Computed values

[r²SCAN] tetragonal Ca₂RhIr₃P₄ (space group P4̄m2, #115): hyperbolic spectral bandwidth Δ(ħω) = 0.00 eV, mean interband ε″ (800–2500 nm) = 36
[r²SCAN] TaB (space group Cmcm): hyperbolic spectral bandwidth Δ(ħω) = 0.00 eV, mean interband ε″ (800–2500 nm) = 32
[r²SCAN] hexagonal La₂Pd₂SiAs (space group P6̄m2, #187): hyperbolic spectral bandwidth Δ(ħω) = 0.09 eV, mean interband ε″ (800–2500 nm) = 25
[r²SCAN] trigonal La₂Pd₃PtAl₂ (space group P3m1, #156): hyperbolic spectral bandwidth Δ(ħω) = 0.00 eV, mean interband ε″ (800–2500 nm) = 33
[r²SCAN] Ba2Au3Ga4Sn (space group P-4m2): hyperbolic spectral bandwidth Δ(ħω) = 0.00 eV, mean interband ε″ (800–2500 nm) = 38
[r²SCAN] tetragonal Sc₅Mg₂Ni₂Pd (space group P4/mbm, #127): hyperbolic spectral bandwidth Δ(ħω) = 0.00 eV, mean interband ε″ (800–2500 nm) = 44
[r²SCAN] Y2PdZn2 (space group C2/m): hyperbolic spectral bandwidth Δ(ħω) = 0.00 eV, mean interband ε″ (800–2500 nm) = 49
[r2SCAN+rVV10] monoclinic BaRhAuBi₂ (space group P2₁/m, #11): hyperbolic spectral bandwidth Δ(ħω) = 0.00 eV, mean interband ε″ (800–2500 nm) = 29